According to r²SCAN, a regular As-As bond near the interface of Al2O3 on As-terminated In0.5Ga0.5As(001) (1.2 Å into the In0.5Ga0.5As from interface 1, the upper As-terminated (001) face of In0.5Ga0.5As against Al2O3, at a site bonded to 1 As + 1 Ga + 1 In) (remark: one site in one model; one charge is only metastable; the same calculation in HSE06 missed its lab check) has a (+1/0) charge transition level above the VBM of In₀.₅Ga₀.₅As of -0.34 eV.